First-principles data

| Formula | Space group | Functional | Result |
|---|---|---|---|
| Li2NiP2S6 | P312 | r2SCAN shifted to the HSE06 gap | long-wavelength index of refraction 2.34; optical permittivity ε_opt 5.49; index of refraction n for 589 nm light 2.46; Δn(λ → ∞) 0.304; birefringence (λ = 589 nm) 0.353; Abbe value 14 |
| intermetallic Ir2AuBe3 | P4/mmm | r2SCAN | mean Bader basin volume V_Bader of Ir 21.4 Å³; mean Bader basin volume V_Bader of Au 20.2 Å³; mean Bader basin volume V_Bader of Be 1.9 Å³ |
| T-YTaO4 | - | r2SCAN | basal-plane hole effective mass 2.4 m_0; m*h,∥c 4.1 m_0 |
| barium rhodium tin phosphide BaRh2SnP | I4mm | r2SCAN | bare intraband plasma frequency ħω_p 3.38 eV; smallest eigenvalue of the unscreened plasma frequency tensor 2.53 eV; lowest plasmon frequency 8.85 eV; solar absorptance of an opaque sample 52 %; light transmittance τv of a 10 nm layer 32 %; bandwidth of hyperbolic dispersion 0.00 eV |
| Y3SiN | Cmcm | r2SCAN | C44 64.4 GPa; C55 68.9 GPa; C66 74.3 GPa |
| calcium platinum chloride CaPtCl6 | C2/c | r2SCAN+rVV10 | m*_DOS (electrons) 4.1 m_0; conduction-band effective DOS at 300 K 2.1e+20 per cm³; energy offset of the second conduction band from the first 0.06 eV; hole effective mass 5.6 m_0; hole density-of-states effective mass 5.8 m_0; hole effective density of states (Nv) at 300 K 3.5e+20 per cm³ |
| intermetallic Ti4PdIn5 | P4/mmm | r2SCAN | d ln M/d ln V 6.02; B 96.4 GPa |
| La2ZnGa2 | C2/m | r2SCAN | mean Bader basin volume V_Bader of La 25.4 Å³; mean Bader basin volume V_Bader of Zn 20.4 Å³; mean Bader basin volume V_Bader of Ga 26.0 Å³ |